Computed values

MgNaBO3 (#15); DFT (r2SCAN); energy of formation: -2.6 eV/atom
HgAgSc2 (#225); r2SCAN+rVV10, with independent particles; film's extinction coefficient k at 365 nm: 1.67; film's refractive index n at 365 nm: 2.48
MoInO3 (#2); r2SCAN+U; free path beyond which half of the heat is carried at 300 K by the Boltzmann equation in r2SCAN+U: 29.7 nm; share of the heat-carrying phonons' scattering that is by four-phonon collisions at 300 K by the Boltzmann equation in r2SCAN+U: 12.8 %
wurtzite zinc selenide; hybrid DFT (HSE06); lattice thermal conductivity in its best direction at 300 K by the Boltzmann equation in HSE06: 17.11 W/(m K)